Formula; System; Method; Remark; Result
amorphous indium-gallium oxide (3:1 In:Ga); "In atom (bonded to 6 O; 2.65 Å from the defect) at interstitial H (charge -1; as a hydroxyl; nearest metals In at 2.3 Å, In at 2.4 Å, In at 2.7 Å, In at 2.9 Å and In at 2.9 Å)"; HSE06 on r2SCAN geometries; "such values missed their lab check, which had only other elements; a learned potential made the glass; metals trap two of the electrons, and in HSE06 such forms are almost never as stable as charge +1"; quadrupole coupling C_Q of ¹¹⁵In -104 MHz
MoS2; recoiling S atom, 2H polytype, bonded to 3 Mo, 150-atom cell at 0 K, at r2SCAN+rVV10's lattice, kicked along [-0.18 -0.82 1 0.12], 50° from pointing at a bonded neighbour, on a line that passes 0.8 Å from the Mo atom 3.9 Å ahead, one trajectory after a recoil of 24.8 eV; r2SCAN molecular dynamics; -; "distance of the struck atom from its site (at 3.7 fs) 0.45 Å; distance of the struck atom from its site (at 5.61 fs) 0.67 Å; distance of the struck atom from its site (at 8.62 fs) 1.01 Å; distance of the struck atom from its site (at 11.87 fs) 1.34 Å; distance of the struck atom from its site (at 17.8 fs) 1.88 Å; distance of the struck atom from its site (at 26.74 fs) 2.49 Å"